Simulation summary

crystal  space group  case  method  remark  result
Pd8Te  I4/mmm  (100) surface, 8.3 Å film  HISS  -  density of states within about 0.2 eV of the Fermi energy 0.492 states/eV per atom
BaScAs(101)  P4/nmm  7.9 Å thick layer  optB88-vdW  -  density of states within about 0.2 eV of the Fermi energy 1.173 states/eV per atom
MgSc<sub>2</sub>Zn  P4/mmm  -  HSE06  -  density of states within about 0.2 eV of the Fermi energy 0.677 states/eV per atom
Rh<sub>2</sub>CoSn  I4/mmm  -  N12  -  density of states within about 0.2 eV of the Fermi energy 1.019 states/eV per atom; average electron speed at the Fermi level 2.650 10⁵ m/s; near-E<sub>F</sub> spin polarization -36.55 %; maximum site-projected spin moment 1.530 μB
Fe<sub>8</sub>Al<sub>2</sub>Si(001)  C2/m  10.6 Å thick layer  HSE06  -  density of states within about 0.2 eV of the Fermi energy 0.269 states/eV per atom; near-E<sub>F</sub> spin polarization -6.58 %; maximum site-projected spin moment 3.111 μB
MgPt<sub>2</sub>Al(110)  P4/mmm  6.1 Å thick layer  r²SCAN  -  density of states within about 0.2 eV of the Fermi energy 0.426 states/eV per atom
YPtAu2  I4/mmm  -  r²SCAN  -  density of states within about 0.2 eV of the Fermi energy 0.344 states/eV per atom; average electron speed at the Fermi level 6.848 10⁵ m/s
NbWMoSe6  Cm  -  rVV10  -  density of states within about 0.2 eV of the Fermi energy 0.446 states/eV per atom
Sc<sub>2</sub>NiAs(010)  Amm2  9.1 Å thick layer  BEEF-vdW  -  density of states within about 0.2 eV of the Fermi energy 0.996 states/eV per atom
CoNi2Al4  C2/m  (001) surface, 12.4 Å film  r²SCAN  -  density of states within about 0.2 eV of the Fermi energy 0.594 states/eV per atom
AgCu<sub>9</sub>  C2/m  -  HISS  -  density of states within about 0.2 eV of the Fermi energy 0.210 states/eV per atom
CaFe<sub>2</sub>SiP(100)  I4mm  7.7 Å thick layer  r²SCAN  -  density of states within about 0.2 eV of the Fermi energy 0.448 states/eV per atom; near-E<sub>F</sub> spin polarization 7.52 %; maximum site-projected spin moment 2.269 μB
HfZr<sub>5</sub>N<sub>5</sub>(100)  C2/m  4.8 Å thick layer  PBEsol  -  density of states within about 0.2 eV of the Fermi energy 0.665 states/eV per atom
CoCu<sub>4</sub>Al<sub>5</sub>(100)  C2/m  15.0 Å thick layer  PBEsol  -  density of states within about 0.2 eV of the Fermi energy 0.411 states/eV per atom
Sc<sub>3</sub>Zr<sub>2</sub>Co<sub>2</sub>(001)  C2/m  22.3 Å thick layer  LDA  -  density of states within about 0.2 eV of the Fermi energy 1.252 states/eV per atom
CoPd<sub>2</sub>Al<sub>3</sub>(110)  P4/mmm  4.1 Å thick layer  PBEsol  -  density of states within about 0.2 eV of the Fermi energy 0.642 states/eV per atom; near-E<sub>F</sub> spin polarization -24.84 %; maximum site-projected spin moment 0.924 μB
Zn7Al  I4/mmm  -  r²SCAN  -  density of states within about 0.2 eV of the Fermi energy 0.279 states/eV per atom
Ag5Se  P-62m  (10-10) surface, 17.5 Å film  AM05  -  density of states within about 0.2 eV of the Fermi energy 0.265 states/eV per atom
MnAu<sub>2</sub>Zn  -  (110) film, t ≈ 9 Å, outermost Au atoms replaced with Ag  HSE06  -  density of states within about 0.2 eV of the Fermi energy 0.290 states/eV per atom; maximum site-projected spin moment 4.571 μB
La<sub>6</sub>P<sub>5</sub>S(010)  C2/m  18.9 Å thick layer  r²SCAN+D4  -  density of states within about 0.2 eV of the Fermi energy 0.263 states/eV per atom
AgSeO3  P21/m  sheet, 1 layer  r²SCAN+rVV10  -  density of states within about 0.2 eV of the Fermi energy 0.554 states/eV per atom
MgIrP  P21/c  (010) surface, 10.3 Å film  r²SCAN  -  density of states within about 0.2 eV of the Fermi energy 0.344 states/eV per atom
TiW<sub>2</sub>AgAl<sub>5</sub>(010)  Fmm2  13.5 Å thick layer  PBEsol  -  density of states within about 0.2 eV of the Fermi energy 0.703 states/eV per atom
Pd<sub>3</sub>Au<sub>4</sub>Cu(010)  C2/m  10.0 Å thick layer  r²SCAN  doubtful  density of states within about 0.2 eV of the Fermi energy 0.377 states/eV per atom